{"compound": "bixbyite In₂O₃", "system": "pair made of substitutional W on the In site and substitutional C on the O site (W_In–C_O)", "method": "PBE0", "remark": "C_O–W_In(+5) has rearranged away from the named sites; the host may rearrange around C_O–W_In(+5); C_O–W_In(+5) may not be converged; a level of C_O–W_In may be missing", "binding energy (positive if they attract) (C_O(+2) + W_In(+3) → C_O–W_In(+5)) [eV]": -1.59}
{"compound": "SrZn₂O₃ (strontium zinc oxide)", "space_group": "Immm, No. 71", "system": "substitutional Co on the Zn site (Co_Zn)", "method": "HSE06 hybrid DFT", "transition level above valence band (+1/0) [eV]": 1.11, "transition level below conduction band (+1/0) [eV]": 1.88}